Simulation summary

We ran RPBE on r2SCAN+rVV10 geometries on one molybdenum atom on an unsupported, defect-free monolayer of 1H-WS2 (remark: the same calculation in r2SCAN+rVV10 missed its lab check) and found that its penetration transition-state energy vs. free atom is 2.92 eV. We ran LAK + Landauer transport on P_Al substitution at the (101)[010] STGB in θ-CuAl2 (with 1.08 solute atoms per square nanometre) (remark: the same calculation in r2SCAN missed its lab check on pure metals' clean boundaries; a lower structure of the clean boundary exists; may not be converged) and found that its impurity-induced excess boundary resistance (resistance × area) is 0.116 fΩ m², its area-normalized resistance is 0.793 fΩ m², its mean electron reflectivity is 43.2 % and its areal Landauer conductance is 0.5444 ×10¹⁵ S/m². We ran LC-ωPBE-D3(BJ)/SMD//B3LYP-D4 on aqueous acid attack by H3O⁺ on cluster-modeled GaP (Ga(OH)2(H2O)-PH2) with hydrolytic Ga-P bond rupture (no further explicit waters, etchant at 1 mol/L, hydrolysis) (remark: this method missed its lab check; the metal has fewer neighbors than in many solids, so may react far more easily than its film; the metal may hold too few waters; with so few waters the separated reactants lie too high, so the etchant seems too reactive; ωB97M-V's barriers on metals are below measured ones) and found that its effective activation Gibbs energy at 25 °C (maximum rise above the lowest preceding minimum, reactants included) is 68.6 kJ mol⁻¹ and its log10 of the reaction rate per bond in 1/s from the Eyring equation at 25 °C with 1 M etchant is 0.8. When an Mo atom inserted into amorphous Zr2Al2O7 (charge state +2, E_F at midgap, averaged over the lowest-energy site of each cell) is calculated with PBEsol on r2SCAN geometries (remark: not checked against measurements; a learned potential made the glass), the incorporation energy with respect to bulk Mo is 1.67 eV and the E_sol (ref. free Mo atom) is -5.45 eV. When NiNbB (space group Cmcm) (r2SCAN cell and atomic positions, with b > a > c) is calculated with r2SCAN meta-GGA, the specific Sharvin conductance, (111) plane is 0.522 ×10¹⁵ S/m². We ran PBEsol + Boltzmann transport on AgCa (space group Cmcm) (remark: the same calculation in r2SCAN missed its lab check) and found that its electron-phonon resistivity at 373 K along [100] is 17.7 micro-ohm cm, its ρ_b(373 K), phonon-limited is 16.0 micro-ohm cm, its phonon-limited electrical resistivity along c at 373 K is 8.50 micro-ohm cm and its directionally averaged electron-phonon resistivity at 373 K is 12.7 micro-ohm cm. We ran LAK on r2SCAN geometries on an O atom (bonded to 1 In and 3 Zn; 2.85 Å from the defect) at an O vacancy holding two H (charge 0; as two H on metals; the missing O was bonded to 1 In, 1 Ga and 1 Zn; nearest metals Zn at 2.1 Å, In at 2.1 Å, Zn at 2.7 Å, Ga at 3.0 Å and Ga at 3.1 Å) in amorphous InGaZnO4 (cooled at 3 K/ps) (remark: such values missed their lab check; a learned potential made the glass) and found that its ¹⁷O quadrupole coupling C_Q (eQV_zz/h) is -1.83 MHz. We ran r2SCAN on HSE06 geometries on the complex formed by a C-for-O substitution and a F interstitial in monoclinic HfO2 (space group P2_1/c) (charge 0, spin 1/2, on the O site with 3 Hf at a mean 2.08 Å, about C1 symmetry, nucleus: C with 1 O at 1.44 Å and 3 Hf at 2.21 to 2.53 Å, part of the defect and with the most spin) (remark: a lower, rearranged state exists; in a test radical the isotropic part was over 25% off the all-electron value) and found that its ¹³C Fermi contact term a is 134 MHz and its b(¹³C) (where A∥ = a + 2b) is 65.6 MHz. When N2_ads on tungsten (110) is calculated with detailed balance with unit sticking on RPBE//rev-vdW-DF2 (remark: the same calculation in rev-vdW-DF2 missed its lab check on binding energies), the lg(k_des/s⁻¹) at T = 200 °C is 6.9, the lg(k_des/s⁻¹) at T = 300 °C is 8.5 and the lg(k_des/s⁻¹) at T = 400 °C is 9.7. We ran HSE06 hybrid DFT on ZrO2 (polar orthorhombic, No. 29) doped with La on 6.25% of cation sites and F on 3.12% of anion sites (zero external stress, random alloy modelled by one Zr30La2O62F2 SQS) (remark: not checked against measurements) and found that its calculated bandgap energy (counting any defect levels) is 5.56 eV. We ran scalar-relativistic CCSD(T) on the He + Xe system (two neutral atoms in free space) (most stable electronic state found within the spin-unrestricted approach) (remark: less sure, as one determinant describes the pair poorly; unlike r2SCAN's) and found that its number of spin-up minus spin-down electrons with the atoms 0.125 Å apart is 0.00. When the Pd + Sb system (two neutral atoms in free space) (lowest electronic state found, relative to the separated-atom limit) is calculated with scalar-relativistic r2SCAN (remark: not checked against measurements), the potential energy of interaction with the atoms 0.8 Å apart is 651.4 eV, the potential energy of interaction with the atoms 0.9 Å apart is 408.9 eV, the potential energy of interaction with the atoms 1 Å apart is 263.5 eV, the potential energy of interaction with the atoms 1.1 Å apart is 171.5 eV, the potential energy of interaction with the atoms 1.2 Å apart is 110.2 eV and the potential energy of interaction with the atoms 1.3 Å apart is 69.64 eV.